DFT results

* V2Se8I [No. 97]: PET-OMat-S (machine-learned potential) elastic constant C44 2.18 GPa, Poisson's ratio (Hill average) 0.311
* GeSSe [No. 156]: DFT-LDA elastic constant C44 10.84 GPa, Poisson's ratio (Hill average) 0.287